First-principles data

gas-phase ion-pair formation e⁻ + Rh(hfac) → Rh⁺ + hfac⁻ + e⁻, hfac: hexafluoroacetylacetonato | ωB97M-V//ωB97X-D3(BJ) (remark: not checked against measurements; a ground state's spin is unsure; an atom's spin-orbit lowering may be too small) | thermochemical threshold energy at 0 K: 6.96 eV
InGaZnO4 (indium gallium zinc oxide) (space group #10), Li dopant on a Zn site paired with a N dopant on an O site, Ga and Zn ordered in rows, charge +1, spin 1/2, on the O site with 2 Ga and 2 Zn at a mean 2.03 Å, about C1 symmetry, nucleus: Ga with 4 O at 1.87 to 2.06 Å and 1 N at 2.10 Å, 2.1 Å from the atom with the most spin | PBEsol on HSE06 geometries (remark: this charge is never the stable one) | quadrupole coupling eQVzz/h of ⁶⁹Ga: 18.0 MHz | net spin on the atom (in its Voronoi cell): 0.013 electrons
gas-phase dissociative electron attachment e⁻ + Ta(iPr)Cl4 → Ta(iPr)Cl3 + Cl⁻ | PBE0-D3(BJ)//ωB97X-D3(BJ) (remark: not checked against measurements) | thermochemical threshold energy at 0 K: 0.32 eV
gas-phase reaction Al(C2H5)2Cl → Al(C2H5)2 + Cl | r2SCAN+rVV10//PBE0-D3(BJ) (remark: not checked against measurements) | reaction enthalpy at 298 K: 505.8 kJ/mol